HSE06 predicts that a substitutional iron impurity at the silicon site (FeSi) in 3C-SiC (3C polytype, charge 0, spin 2, about C3v symmetry, nucleus: Si with 4 C at 1.86 to 1.89 Å, 3.09 Å from the atom with the most spin, mean of 6 alike) (remark: may be spin-contaminated) has a ∫(ρ↑ − ρ↓) dV over the atom's Voronoi cell of 0.021 electrons, a s-orbital spin population in the atom's PAW sphere of 0.003 electrons, a N_p↑ − N_p↓ in the atom's PAW sphere of 0.005 electrons and an integrated d spin density inside the atomic PAW sphere of 0.006 electrons. PBEsol on HSE06 geometries predicts that Ag on Si's site in diamond cubic Si in Fd-3m (charge +1, spin 1, about Cs symmetry, nucleus: Si with 4 Si at 2.34 to 2.38 Å, 6.09 Å from the atom with the most spin) (remark: the ground state is unsure) has a ∫(ρ↑ − ρ↓) dV over the atom's Voronoi cell of 0.020 electrons. r²SCAN on HSE06 geometries predicts that N on O's site next to interstitial Cu in monoclinic HfO2 in P21/c (charge +1, spin 1/2, on the O site with 3 Hf at a mean 2.08 Å, about C1 symmetry, nucleus: Hf with 6 O at 2.03 to 2.31 Å and 1 N at 2.09 Å, 3.19 Å from the atom with the most spin) has a ∫(ρ↑ − ρ↓) dV over the atom's Voronoi cell of 0.006 electrons.